Computed values

Task: estimate the HSE06 result for Al on Ga's site next to Ca on Ga's site in wurtzite GaN (P63mc) (charge 0, spin 1/2, about C1 symmetry, nucleus: Ga with 4 N at 1.93 to 1.95 Å, 3.38 Å from the atom with the most spin) (remark: the isotropic part lacks core polarization).
Answer: isotropic ⁶⁹Ga hyperfine coupling a -11.3 MHz and axial ⁶⁹Ga hyperfine coupling b (A∥ = a + 2b) 0.53 MHz

Task: estimate the RPBE//rev-vdW-DF2 result for BH3 adsorbed on Pt(111) (remark: the same calculation in rev-vdW-DF2 missed its lab check).
Answer: adsorption energy (negative if bound) -1.69 eV